SrCaNCl [P63mc] / DFT-PBEsol / shear modulus (Hill average): 34.62 GPa / Young's modulus (Hill average): 86.62 GPa / elastic constant C11: 112.2 GPa / elastic constant C12: 37.39 GPa / elastic constant C13: 28.36 GPa
OsO4 [I-42m], at 8 GPa / DFT (LDA) (remark: without LO-TO splitting) / highest zone-center phonon frequency: 1023 cm⁻¹
C2Cl4S2 [P21/c], P = 6 GPa / rVV10 / volume: 17.3 Å³ per atom
WV2 [Fd-3m] / vdW-DF2 / density of states within about 0.2 eV of the Fermi level: 0.579 states/eV per atom